HSE06 (partly with r²SCAN force constants) + T-matrix and Boltzmann transport predicts that the point defect S_N in β-Si₃N₄ (N site at Wyckoff 2c (3-fold axis), q = +1, without phonon–carrier scattering, orientational average) (remark: the same calculation in r2SCAN missed its lab check on dopants that give free carriers; the defect's scattering is probably a little low; this method makes the pure crystal's conductivity far too high) has a lattice thermal conductivity at 300 K (1e17 defects/cm³) of 204 W/(m K), a lattice thermal conductivity at 300 K (1e18 defects/cm³) of 202 W/(m K), a lattice thermal conductivity at 300 K (1e19 defects/cm³) of 184 W/(m K), a lattice thermal conductivity at 300 K (1e20 defects/cm³) of 123 W/(m K) and a lattice thermal conductivity at 300 K (1e21 defects/cm³) of 57.0 W/(m K).

r²SCAN + T-matrix and Boltzmann transport gives the point defect In_C in C in Fd-3m (charge -1, defect conc. 1E20 cm-3, w/o free-carrier scattering) (remark: this method missed its lab check on dopants that give free carriers) a lattice thermal conductivity at 300 K (with only the defect's mass change) of 530 W/(m K) and a lattice thermal conductivity at 300 K (with only the defect's force-constant change) of 838 W/(m K).

HSE06 (partly with r²SCAN force constants) + T-matrix and Boltzmann transport gives P on Sb's site in AlSb in F-43m (neutral) (remark: the same calculation in r2SCAN missed its lab check) a lattice thermal conductivity at 300 K (1e17 defects/cm³) of 68.4 W/(m K), a lattice thermal conductivity at 300 K (1e18 defects/cm³) of 66.7 W/(m K), a lattice thermal conductivity at 300 K (1e19 defects/cm³) of 56.2 W/(m K), a lattice thermal conductivity at 300 K (1e20 defects/cm³) of 33.0 W/(m K) and a lattice thermal conductivity at 300 K (1e21 defects/cm³) of 13.0 W/(m K).

r²SCAN + T-matrix and Boltzmann transport predicts that the point defect Ge_Ga in alpha-GaN (+1 charge state, 1 × 10²⁰ defects per cm³, excluding scattering by free carriers, isotropic average) (remark: this method missed its lab check on dopants that give free carriers) has a lattice thermal conductivity at 300 K (with only the defect's mass change) of 240 W/(m K).

PBEsol (partly with r²SCAN force constants) + T-matrix and Boltzmann transport predicts that the point defect Be_In in ZnInGaO₄ in R3m (ordered model, q = -1, Be relaxed off-site, without phonon–carrier scattering, n_def = 1×10²⁰ cm⁻³, isotropic average) (remark: the same calculation in r2SCAN missed its lab check on dopants that give free carriers; the defect's scattering is probably a little low; the real, disordered material conducts heat much less well) has a lattice thermal conductivity at 300 K (free paths limited by boundaries to 20 nm) of 4.60 W/(m K), a lattice thermal conductivity at 300 K (free paths limited by boundaries to 100 nm) of 7.73 W/(m K) and a lattice thermal conductivity at 300 K (free paths limited by boundaries to 1000 nm) of 13.1 W/(m K).

HSE06 (partly with r²SCAN force constants) + T-matrix and Boltzmann transport predicts that the point defect Ca_Hf in m-HfO₂ (-2 charge state, 1 × 10²⁰ defects per cm³, excluding scattering by free carriers, isotropic average) (remark: the same calculation in r2SCAN missed its lab check on dopants that give free carriers; the defect's scattering is probably a little low; the host's anharmonic force constants fit less well than usual) has a lattice thermal conductivity at 300 K (with only the defect's force-constant change) of 11.7 W/(m K).

PBEsol (partly with r²SCAN force constants) + T-matrix and Boltzmann transport predicts that interstitial Mg in zinc-blende GeSi in F-43m (ordered model, charge +2, no free-carrier scattering, 1e20 defects/cm³) (remark: the same calculation in r2SCAN missed its lab check on dopants that give free carriers; the real, disordered material conducts heat much less well) has a lattice thermal conductivity at 300 K (with only the defect's force-constant change, as if it had no mass) of 80.3 W/(m K).

PBEsol (partly with r²SCAN force constants) + T-matrix and Boltzmann transport predicts that Cl on N's site in BN in F-43m (charge +1, 1 unpaired electron, no free-carrier scattering, 1e20 defects/cm³) (remark: the same calculation in r2SCAN missed its lab check on dopants that give free carriers; the defect's scattering is probably a little low; leaves out scattering by the defect's spin or reorientation; rough, as a distortion around the defect is nearly unstable; rough, as it relaxed to another structure than r2SCAN's; that move may be an artifact of one k-point) has a lattice thermal conductivity at 300 K (free paths limited by boundaries to 20 nm) of 55.0 W/(m K), a lattice thermal conductivity at 300 K (free paths limited by boundaries to 100 nm) of 128 W/(m K) and a lattice thermal conductivity at 300 K (free paths limited by boundaries to 1000 nm) of 213 W/(m K).

PBEsol (partly with r²SCAN force constants) + T-matrix and Boltzmann transport gives the point defect Cd_Si in 3C-SiC (charge state -2, free-carrier scattering neglected) (remark: the same calculation in r2SCAN missed its lab check on dopants that give free carriers; the defect's scattering is probably a little low; may not be converged in the phonon mesh; rough, as it's largely extrapolated to long waves; from a small supercell, whose images affect the defect strongly) a lattice thermal conductivity at 300 K (1e21 defects/cm³) of 62.2 W/(m K).

PBEsol (partly with r²SCAN force constants) + T-matrix and Boltzmann transport predicts that the point defect Ga_In in bixbyite In₂O₃ in Ia-3 (S₆ site of the In sublattice, net charge +2, ignoring scattering by free electrons and holes) (remark: the same calculation in r2SCAN missed its lab check on dopants that give free carriers; the defect's scattering is probably a little low; rough, as it's largely extrapolated to long waves; rough, as an atom is too loosely held to be harmonic) has a lattice thermal conductivity at 300 K (1e21 defects/cm³) of 4.49 W/(m K).

r²SCAN + T-matrix and Boltzmann transport predicts that O on P's site in zinc-blende BP in F-43m (charge -1, O relaxed off the site, no free-carrier scattering, 1e20 defects/cm³) (remark: this method missed its lab check on dopants that give free carriers) has a lattice thermal conductivity at 300 K (with only the defect's mass change) of 390 W/(m K) and a lattice thermal conductivity at 300 K (with only the defect's force-constant change) of 147 W/(m K).

r²SCAN + T-matrix and Boltzmann transport predicts that the point defect Mgᵢ in diamond cubic Si (charge state +2, free-carrier scattering neglected) (remark: this method missed its lab check on dopants that give free carriers) has a lattice thermal conductivity at 300 K (1e17 defects/cm³) of 165 W/(m K), a lattice thermal conductivity at 300 K (1e18 defects/cm³) of 164 W/(m K), a lattice thermal conductivity at 300 K (1e19 defects/cm³) of 155 W/(m K), a lattice thermal conductivity at 300 K (1e20 defects/cm³) of 115 W/(m K) and a lattice thermal conductivity at 300 K (1e21 defects/cm³) of 58.1 W/(m K).